Calculated properties

complex of Cl with a Ge dangling bond (three Ge neighbors) in the vicinity of the Ge(001)/GeO2 interface, 1.5 Å into the Ge from interface 2 | hybrid DFT (HSE06) (remark: one site in one model; shallow levels aren't counted; a lower structure may be missing) | charge state of lowest formation energy over the whole Ge band gap: 0.00 e